Simulation summary

When the (750) surface of Ta (space group Im3̄m, No. 229) (vicinal to (110), no surface reconstruction) is calculated with LDA on rescaled PBEsol geometries (remark: not checked against measurements), the specific surface energy is 2.79 J/m2. Measurements on Ta (bcc, Im-3m) find a mean surface energy of 2.9 J/m² (value for 0 K).

When a free-standing (100) film of 8 cation layers cut from tetragonal (P42/nmc) Hf0.5Zr0.5O2 (indexed on a 3.6 × 3.6 × 5.2 Å cell, Hf and Zr in alternate planes, with 1 × (O replaced by 2 F) on each face per 37 Å² cell) is calculated with r²SCAN+rVV10 (remark: not checked against measurements; it may have no barrier to the lower form; only metastable), the specific surface energy (mean of both faces, relative to the crystal and free HF and H2O at 0 K) is 0.50 J/m2, the E_form referenced to monoclinic P21/c bulk and free molecular HF and H₂O at 0 K is 239.9 meV per cation, the ΔE above the lowest-energy configuration found for the same film is 3 meV per cation and the absolute vacuum-level difference between the two surfaces is 0.00 eV.

We ran r²SCAN+rVV10 on an isolated slab with 6 metal-atom layers built from bulk P42/nmc ZrO₂ in the (110) orientation (H₂O adsorbed on both surfaces at 1 per 26 Å² each, indexed to lattice parameters 3.6, 3.6 and 5.2 Å) (remark: this method missed its lab check; it may have no barrier to the lower form; only metastable) and found that its specific surface energy (mean of both faces, relative to the crystal and free H2O at 0 K) is 0.94 J/m2 and its total-energy change on adsorption per H₂O added to the pristine slab (negative if stabilizing) is -1.982 eV.

When a free-standing (111) slab of monoclinic (P21/c) HfO₂ with 5 cation layers (after replacement of 2 O with 2 NH per 49 Å² on each of the two surfaces) is calculated with PBEsol on r²SCAN+rVV10 geometries (remark: not checked against measurements), the specific surface energy (mean of both faces, relative to the crystal and free NH3 and H2O at 0 K) is 1.96 J/m2, the E_form referenced to monoclinic P21/c bulk and free molecular NH₃ and H₂O at 0 K is 593.8 meV per cation and the ΔE_rxn of the bare slab with NH₃, evolving H₂O, per O exchanged for NH (negative if exothermic) is 0.844 eV.